Compound; Case; Functional; Remark; Defect charge transition energy (0/-1) above the valence band edge of orthorhombic Hf0.5Zr0.5O2 [eV]
interstitial O near the interface of orthorhombic Hf0.5Zr0.5O2(100) on amorphous SiO2; 1.2 Å into the amorphous SiO2 from interface 1, bonded to 1 O + 1 Si at charge +2, bonded to 1 Hf + 1 Si at charge -2; r²SCAN; "one site in one model; a metastable level in HSE06; the same calculation in HSE06 missed its lab check"; 1.74